Computed values

CdBH5 (space group C2/c) by HSE06+BSE → binding energy E_bind of the lowest momentum-direct exciton 0.643 eV, refractive index at λ = 589 nm from the Bethe–Salpeter equation 2.059